Calculated properties

Formula  Symmetry  Method  r²SCAN ΔE_ads(F) [eV]
Heusler Co2MnGa (110) surface  -  r2SCAN  -1.182
hexagonal NdCuAl (11-21) surface  P-62m  r2SCAN  -2.658